crystal	symmetry	functional	atomisation energy per atom calculated with diffusion QMC [eV atom⁻¹]	experiment
hexagonal Si$_2$O$_3$F$_2$	P6mm	diffusion Monte Carlo on cohesion (with LDA's fixed nodes)	5.99	-
rhombohedral boron carbide	-	diffusion Monte Carlo on cohesion (with LDA's fixed nodes)	6.36	cohesive energy 6.36 eV per atom (rhombohedral, atomization energy from thermochemical data at 298 K)
orthorhombic tetraphosphorus pentasulfide	P2$_1$2$_1$2$_1$	diffusion Monte Carlo on cohesion (with LDA's fixed nodes)	3.24	-
andalusite (Al$_2$SiO$_5$)	-	diffusion Monte Carlo on cohesion (with LDA's fixed nodes)	6.47	-